Computed values

Experimentally, Ti5Te4 (I4/m) has a = 10.164, c = 3.772 Å (tetragonal). GGA-PBE gives Ti5Te4 in I4/m a unit cell dimension a of 10.21 Å, a c-axis lattice parameter of 3.722 Å, a ρ of 6.418 g/cm³, an avg. NN distance r$_{NN}$ of 2.798 Å, a shortest Ti–X distance (X in the first shell) of 2.783 Å and a distance from Ti to its farthest first-shell neighbor of 2.948 Å.